Simulation summary

1. cubic ordered Si$_{0.5}$Ge$_{0.5}$ (space group F$\bar{4}$3m, No. 216), knocked-on germanium atom, single 13.1 eV recoil event, 4 Si nearest neighbours, 144-atom supercell at 0 K, initial velocity ~3° from [111] and 68° from the vector to one of those neighbours, aimed to miss the Si atom 4.1 Å ahead by 2.1 Å: r²SCAN molecular dynamics number of germanium vacancies remaining 1, number of silicon vacancies remaining 0.00, final count of defect atoms (interstitials + shifted atoms + antisites) 1, like-atom replacement count 0.00, final displacement of the primary knock-on atom 4.7 Å
2. monoclinic P21/c Hf$_{0.5}$Zr$_{0.5}$O$_{2}$ with 12.5% cation-site Lu doping and 3.12% of O sites vacant for charge compensation, stress-free, Hf$_{14}$Zr$_{14}$Lu$_{4}$O$_{62}$ SQS supercell, one configuration: r²SCAN+rVV10 (remark: not checked against measurements) calculated bandgap (counting any defect levels) 3.94 eV
3. InSb (space group F-43m), As on Sb's site at the intrinsic stacking fault on (111), charge 0, relative to its site in the bulk: PBEsol on rescaled r²SCAN geometries (VASP) (remark: not checked against measurements) E$_{site}$ (hexagonal stacking, 0.5 Å from the fault midplane toward the anion face) 0.011 eV, E$_{seg}$ (hexagonal stacking, 3.3 Å from the fault midplane toward the cation face) 0.009 eV, site energy E$_{site}$ in cubic (ABC) stacking at a distance of 4.3 Å from the central plane of the fault in the anion-face direction 0.008 eV
4. the gas-phase addition MoO2F2 + BCl3 → MoO(BCl2O)ClF2: r²SCAN-D4//ωB97X-D3(BJ) (remark: not checked against measurements; a lower saddle may exist) 298 K activation enthalpy for the singlet channel measured from the separated-reactant asymptote 8.9 kJ/mol
5. splitting of SiBrN(CH$_{3}$)$_{2}$* into N(CH$_{3}$)$_{2}$* and SiBr* on the C54-TiSi$_{2}$(111) surface with silicon as the outermost layer: harmonic transition-state theory on r²SCAN+rVV10//rev-vdW-DF2 (remark: the same calculation in rev-vdW-DF2 missed its lab check on barriers) log10 of the forward rate constant in s⁻¹ at 200 °C 6.2, log10 of the forward rate constant in s⁻¹ at 300 °C 7.3, log10 of the forward rate constant in s⁻¹ at 400 °C 8.1
6. 8-formula-unit SrTiO$_{3}$ perovskite supercell with 1 Y substituted for Ti and 1 F for O, most stable configuration found, fully relaxed, P1 symmetry, pseudocubic a ≤ b ≤ c: DFT (PBEsol) (remark: not checked against measurements; omits the quantum motion that keeps real SrTiO3 non-polar; includes local shifts around the defects) avg. Ti polar shift ∥ a 0.079 Å, polar displacement parallel to b averaged over titanium sites 0.092 Å, mean Ti polar displacement along the c axis 0.093 Å
7. bare TiN(100), HfCl4 adsorbed, 1.16 nm² cell: optB88-vdW//r²SCAN+rVV10 (remark: not checked against measurements) E$_{ads}$ of the molecule (negative = bound) -3.35 eV
8. gaseous PdCp(OH), name: (cyclopentadienyl)(hydroxo)palladium: ωB97M-V//ωB97X-D3(BJ) (remark: a ground state's spin is unsure) singlet energy relative to the triplet (without ZPE) 0.09 eV
9. amorphous form of InGaZnO$_{4}$, Ga atom (neighbours O at 1.79, 1.85 and 1.86 Å; H at 1.61 Å; nearest metal Zn at 2.97 Å; 1.61 Å from the defect) at an O vacancy holding one H (charge +1; as H on metal; the missing O was bonded to 2 Ga and 1 Zn; nearest metals Ga at 1.8 Å, Zn at 2.0 Å, Ga at 2.8 Å, In at 2.9 Å and In at 3.4 Å): DFT (r2SCAN) (remark: not checked against measurements; a learned potential made the glass; includes a lasting rearrangement of the glass; without the cell's charged background, about 0.2 eV higher per unit of positive charge; with the core hole its sign may differ) Ga 1s binding energy shift in the initial-state approximation, relative to the Ga mean in the pristine film 0.03 eV, initial-state contribution to the Ga 1s binding energy shift, referenced to the same atom with no defect present 0.39 eV
10. gaseous RhH(CH2CHCHCH2): ωB97X-D3(BJ) electric dipole moment 2.04 D
11. the gas-phase dissociative ionization e⁻ + InCl(OH2) → In(OH2)⁺ + Cl + 2 e⁻: CCSD(T)//ωB97X-D3(BJ) (remark: not checked against measurements) thermochemical reaction threshold ΔE(0 K) 9.61 eV
12. wurtzite GaN, B-N pair (B$_{Ga}$–N$_{i}$), charge -1, atom: N with 1 B at 1.44 Å, 1 N at 1.47 Å and 1 Ga at 2.00 Å, part of the defect: r²SCAN ΔSCF (remark: such values missed their lab check) N 1s binding energy shift with respect to the pristine bulk -1.01 eV, initial-state contribution to the N 1s core-level shift relative to the perfect crystal -1.47 eV, core-hole screening component of the nitrogen 1s XPS chemical shift vs. the defect-free crystal 0.46 eV